* aminated monoclinic HfO2(001), with 3.8 bridging NH2 and 3.8 bridging OH per nm², then modified (added HCl: 1.9 per nm²), recoil ejection of HfCl from the surface, kick along the outward normal to the group HfCl as a whole with ligands that it shared with its neighbours, which has 6 Hf-O and 1 Cl-Hf bonds to the surface and whose Hf lies 3.18 Å below the highest atom, 1.06 nm² cell at 0 K: RPBE on r²SCAN geometries (remark: not checked against measurements) frozen-atom removal energy (to take neutral HfCl far away with every atom frozen) 19.39 eV